First-principles data

Within PBEsol, the Se_i (q = 0) defect in AgYSr2Se4 (space group P2/m) (32-atom cell, from the pure elements) is found to have a formation energy of 0.78 eV.